alpha-gallium mononitride, B replacing Ga next to a N interstitial (B_Ga–Nᵢ), charge +1, spin 1, about Cs symmetry, nucleus: Ga with 4 N at 1.89 to 2.12 Å, 2.12 Å from the atom with the most spin by HSE06 hybrid DFT => quadrupole coupling eQVzz/h of ⁶⁹Ga 67.8 MHz, field-gradient asymmetry η 0.19, net spin on the atom (in its Voronoi cell) 0.017 electrons, net p spin on the atom (in its PAW sphere) 0.002 electrons, net d spin on the atom (in its PAW sphere) 0.012 electrons